Formula & Space group & System & Functional & Remark & Result \\
\hline
lead cadmium tin telluride (Pb3CdSnTe5) & R3m & - & SG4 & - & calculated bandgap 0.25 eV \\
Sc-Zr-W compound ScZrW4 & F-43m & - & DFT (r2SCAN) & - & DOS within ~0.2 eV of EF 0.663 states/eV per atom \\
Ca-Mg-Bi compound CaMgBi & I4/mmm & - & hybrid DFT (HSE06) & - & calculated bandgap 0.00 eV \\
Sr-Ir-Cd compound Sr2IrCd & Cm & +2.25% (001) biaxial strain & DFT (r2SCAN) & - & wavenumber of the lowest-lying optical phonon at the Brillouin zone centre (negative if imaginary) 75.41 cm^-1 \\
lanthanum scandium sulfide (La3ScS) & Pm-3m & - & hybrid DFT (HSE06) & - & atomic volume 34.6 Å^3/atom \\
Pt-Au-Zn compound Pt2AuZn3 & P4/mmm & at 4.5 GPa & AM05 & - & atomic volume 14.1 Å^3/atom \\
Au2ZnGeSe4 & I-42m & - & PET-OMat-S (machine-learned potential) & without LO-TO splitting & maximum zone-center phonon frequency (no LO-TO splitting) 226 cm^-1 \\
Cs-Na-Bi compound CsNa2Bi & Pmmn & - & MACE-MPA-0 (machine-learned potential) & - & formation energy -0.39 eV per atom \\
Pt-Au compound PtAu & R-3m & fixed PtPd cell & BEEF-vdW & - & DOS within ~0.2 eV of EF 0.565 states/eV per atom; ⟨vF⟩ 6.621 10⁵ m/s \\
ordered Hf0.25Zr0.75O2 & P1 & - & hybrid DFT (HSE06) & - & calculated bandgap 5.29 eV \\
ZrTaW8 & P-1 & - & DFT (PBEsol) & - & wavenumber of the lowest-lying optical phonon at the Brillouin zone centre (negative if imaginary) 129.1 cm^-1 \\
CaPdGa2Ge & I4mm & - & DFT (PBEsol) & - & formation energy -0.63 eV per atom \\
ordered Cd0.8Mg0.2Te & I-4m2 & - & PET-OMAD-S (machine-learned potential) & - & wavenumber of the lowest-lying optical phonon at the Brillouin zone centre (negative if imaginary) 27.43 cm^-1 \\
Ag-Cu-Al compound Ag3CuAl2 & P3m1 & - & DFT (PBEsol) & - & a 2.850 Å; c-axis length 13.30 Å; density ρ 7.828 g/cm3; mean nearest-neighbour (NN) spacing 2.717 Å \\
Ti-Hf-In compound Ti2HfIn & Cmmm & - & optB88-vdW & - & calculated bandgap 0.00 eV \\
V2NbSiC4 & P3m1 & - & hybrid DFT (HSE06) & - & atomic volume 11.6 Å^3/atom \\
ZnAsS3 & C2/m & - & r2SCAN+rVV10+SOC & doubtful & me* 0.54 m_e \\
Sr2Zn3CdGe2Si2 & C2 & - & DFT (r2SCAN) & - & average distance from Zn to its 4 nearest neighbors 2.592 Å; average distance from Cd to its 4 nearest neighbors 2.688 Å \\
TiHfSe2Te2 & P2/m & - & MS0 & - & DOS within ~0.2 eV of EF 0.209 states/eV per atom \\
Fe2La2O3S2 & I4/mmm & - & optB88-vdW & - & atomic volume 16.0 Å^3/atom \\
Nb2Pd & I4/mcm & - & DFT (r2SCAN) & - & a 6.373 Å; c-axis length 5.152 Å; density ρ 9.276 g/cm3; mean nearest-neighbour (NN) spacing 2.665 Å; shortest bond length from Pd to its first coordination sphere 2.576 Å; distance from Pd to its farthest first-shell neighbor 2.747 Å \\
GaAl2N2Sb & P21 & - & DFT (r2SCAN) & - & calculated smallest direct gap 1.488 eV \\
Lu-Zr-Zn-Cd compound LuZrZnCd & I4/mmm & - & HSE12s & - & C33 94.41 GPa; C44 62.68 GPa; isotropic Poisson ratio (VRH) 0.333; vL (polycrystal) 3.785 km/s; S-wave velocity of the polycrystalline material 1.896 km/s; θD from the mean sound velocity 226.7 K \\
Zn2PbRbCsS4 & Cm & - & DFT (r2SCAN) & - & density ρ 4.648 g/cm3; mean nearest-neighbour (NN) spacing 2.641 Å; a 15.91 Å; b 4.073 Å; c-axis length 8.050 Å; conventional unit-cell parameter β 110.4 ° \\